Calculated properties

## nitrogen substituting for oxygen in amorphous InGaZnO4 with a low density of 5.53 g/cm³, O site originally coordinated by two Zn (1.84, 1.87 Å) and one In (2.11 Å), Fermi level at the CBM, referenced to ½N2 and ½O2
DD-PBE0 results
remark: a learned potential made the glass; not checked against measurements, and a related check on crystals missed; a single hole may be bound too weakly; one site in one model; may include the glass's own relaxation
E^f (q = 0): 4.41 eV

## H* on Mo(321) with 10.8 pre-adsorbed H* per nm², 1.67 nm² surface supercell
optB88-vdW//rev-vdW-DF2 results
remark: the same calculation in rev-vdW-DF2 missed its lab check on clean surfaces
reaction energy of formation from gaseous H2: -0.34 eV

## SiH2 adsorbed on Rh(211)
r²SCAN+rVV10//rev-vdW-DF2 results
remark: the same calculation in rev-vdW-DF2 missed its lab check; some starts fell apart, so it may be short-lived; the slab's lower magnetic state isn't used
formation energy (reference species: SiH4(g), H2(g)): -2.40 eV

## adsorbed CHNH on Ru(10-15)
rev-vdW-DF2 results
remark: this method missed its lab check
E_f [CH4(g)/NH3(g)/H2(g) reference]: 0.27 eV

## adsorbed cyclo[C(CHC)CCHCHCH] on the Al-terminated RuAl(100) surface
r²SCAN+rVV10//rev-vdW-DF2 results
remark: the same calculation in rev-vdW-DF2 missed its lab check
formation energy (reference species: CH4(g), H2(g)): 10.12 eV

## SiCl adsorbed on Cu(111)
r²SCAN+rVV10//rev-vdW-DF2 results
remark: the same calculation in rev-vdW-DF2 missed its lab check
E_f [SiH4(g)/HCl(g)/H2(g) reference]: -1.17 eV

## interstitial O near the interface of amorphous HfO2 on amorphous InGaZnO4, 3.9 Å into the amorphous HfO2 from interface 1, bonded to 3 Hf + 1 O at charge +2, bonded to 3 Hf at charge -2, Fermi level at the VBM of amorphous InGaZnO4, against O2 molecules
HSE06 results
remark: one site in one model; not converged with the cell's size; not checked against measurements
defect formation energy E_f for q = +2: -2.52 eV
defect formation energy E_f for q = 0: 0.42 eV
defect formation energy E_f for q = -1: 3.14 eV

## atomic O adsorbed on Ir(111) precovered with 1.9 (MeCp) per nm², 1.61 nm² surface supercell
rev-vdW-DF2 results
remark: this method missed its lab check on clean surfaces
formation energy (reference species: H2O(g), H2(g)): 0.40 eV

## an interstitial O2 molecule in amorphous In-Ga-Zn oxide (In:Ga:Zn = 1:1:2), at a site beside a void where it rests at charge 0 as a triplet O2 molecule, with O bonded to no metal, and O bonded to Zn at 2.46 Å, Fermi level at the conduction band minimum, against O2 gas
HISS results
remark: a learned potential made the glass; not checked against measurements, and a related check on crystals missed; without dispersion; one site in one model
E^f (q = 0): 0.66 eV
E^f (q = -1): -0.17 eV
E^f (q = -2): -0.84 eV